DFT results

[r2SCAN+rVV10] antipolar orthorhombic (Pbca) Hf0.5Zr0.5O2 with La on 6.25% of the cation sites, compensating vacancies on 1.56% of the O sites and uncompensated vacancies on 3.12% of the O sites, stress-free, one quasi-random Hf15Zr15La2O61 cell: La effective coordination number = 6.1, mean bond length at La sites = 2.416 Å, Hf effective coordination number = 6.5, mean bond length at Hf sites = 2.130 Å, Zr effective coordination number = 6.5, mean bond length at Zr sites = 2.145 Å
[PBE0-D3(BJ)/SMD//B3LYP-D4 with no outer waters] aqueous conversion of [Ce(C2H3O2)3(H2O)4] (distorted tricapped trigonal prismatic, doublet, ligand bound by 5 carboxyl O) to [Ce(C2H3O2)3(H2O)5] (square antiprismatic, doublet, ligand bound by 3 carboxyl O), balanced by liquid water; ligand, in any protonation state: acetate (remark: not checked against measurements): standard free energy change ΔG° at 25 °C = 2.4 kJ/mol
[r2SCAN ΔSCF on r2SCAN+rVV10 geometries] bare α-Al2O3(1-102), C atom (bonded to H, N and C; one of 2 alike) of intact adsorbed pyridine, coverage 0.82 per nm² (remark: not checked against measurements; less sure, as electrons probably drifted into a level that the hole pulls down): core-level C 1s binding-energy shift relative to C bonded to H, N and C in gaseous pyridine = 0.27 eV, final-state (screening) part of the C 1s shift (relative to C bonded to H, N and C in gaseous pyridine) = -1.11 eV
[r2SCAN+rVV10] GaN(0001), with three Cl for every four top Ga atoms, etch step *GaCl2 + *N + HF(g) + H2O(g) → *GaCl2-F + *N-H + H2O(g), where F is shared with Ga (HF splitting its H-F bond over GaCl2 and N, with H2O as the proton's relay), 1.05 nm² cell (remark: not checked against measurements; other bonds change too; the polar slab has an unscreened field): initial-state coadsorption energy E_coads for both molecules (negative values indicate binding) = -1.72 eV